DFT results

formula & system & method & remark & result \\
\hline
amorphous HfO2 with 6.7 OH per nm² & tetraisopropoxohafnium adsorbed on a full inhibitor layer of aniline (bound by aniline + OH* → C6H6N* + H2O; 4.2 per nm²), less one molecule per cell,, 1.19 nm² cell & r2SCAN+rVV10 & crowded by its periodic images; one patch of a glass that a learned potential made & nearest-neighbour distance from the molecule's Hf to inhibitor H 3.06 Å; vertical position of the precursor's Hf atom relative to the topmost non-hydrogen atom of the unperturbed layer, positive above 1.5 Å; q$_{Bader}$ of the adsorbed molecule -0.01 e \\
bare W(110) surface & reaction [C3H4F3S]* + Hf(NMe2)4 → NMe2* + [C3H4F3S]Hf(NMe2)3 (Hf(NMe2)4 = tetrakis(dimethylamido)hafnium) at a full inhibitor layer of CF3C2H4SH (bound by CF3C2H4SH → C3H4SF3* + ½ H2; 6.1 per nm²), less one molecule per cell,, 1.48 nm² cell, gas at 10 Pa & transition-state theory on optB88-vdW//r2SCAN+rVV10 & not checked against measurements; an inhibitor lifts off the surface, over an unknown barrier; from a constrained structure, not a true saddle; the reference layer relaxed to a lower form; with estimated vibrations & log10 of the first-order rate constant for reaction of the adsorbed species, in s⁻¹, at 250 °C -57.5 \\
bare TiN(100) & reaction C8H17S* → C8H16 + SH* at a full inhibitor layer of 1-octanethiol (bound by OctSH → C8H17S* + ½ H2; 5.6 per nm²), 1.78 nm² cell & transition-state theory on r2SCAN+rVV10 & this method missed its lab check on layers' densities and losses; with estimated vibrations & base-10 logarithm of the forward frequency factor in s⁻¹ at 250 °C 13.6; base-10 logarithm of the forward rate constant in s⁻¹ at 250 °C -15.6 \\